DFT results

DFT (PBEsol) predicts that ZrPtSn (F-43m) (+1.5% uniaxial strain along [001]) has an atomic volume of 21 Å^3/atom.
DFT (LDA) predicts that TiPd₂ (No. 139) (ε_[100] = +1%, uniaxial) has an atomic volume of 14 Å^3/atom.
SevenNet-l3i5+D3(BJ) (machine-learned potential) predicts that GaSeF (No. 12) has an atomic volume of 18 Å^3/atom.
DFT (PBEsol) gives PtPdAgSi (No. 99) an atomic volume of 15 Å^3/atom.